DFT results

compound & space group & functional & remark & E$_{form}$ [eV per atom] & experimental value \\
\hline
K1 Na1 Nb2 Se6 & Cmm2 & LDA & - & -0.87 & - \\
In4 Sn1 Te7 & P$\bar{3}$m1 & r2SCAN+rVV10 & - & -0.35 & - \\
Ba1 Co2 Si2 & I4/mmm & PET-OMat-S (machine-learned potential) & - & -0.47 & - \\
Al1 Ru6 & R$\bar{3}$ & GGA-PBEsol & - & 0.24 & - \\
Cl8 Hg2 K2 Pd1 & C2/m & GGA-PBEsol & - & -1.06 & - \\
MoAu5 & Cmmm & r²SCAN & not the ground state & 0.23 & - \\
Mg4 Ni1 Pt2 Rh1 Sb4 & I222 & GGA-PBEsol & - & -0.47 & - \\
post-perovskite magnesium metagermanate & - & RPA@r2SCAN & - & -2.28 & MgGeO3 (phase not stated): formation enthalpy = -1208.3 kJ/mol (298 K) \\
Ge2 Pb3 Sn2 & R3m & WC & doubtful: it includes the strain energy of another functional's geometry & 0.22 & - \\
Cu2 S3 Zr1 & P2$_{1}$/m & r2SCAN+D3(BJ) & - & -1.00 & - \\
Ga3 Rh2 Ru1 Sc3 & P$\bar{6}$2m & SevenNet-l3i5 (machine-learned potential) & - & -0.80 & - \\
Bi2 Cu3 K1 Rb2 & R$\bar{3}$m & r²SCAN & - & -0.15 & - \\